First-principles data

VMg4N4 (P-1)
functional: DFT (r2SCAN)
hole mass (at 21° from [1−10]): 2.3 m_e
hole mass (at 21° from [110]): 3.4 m_e
hole mass (at 8° from c): 7.8 m_e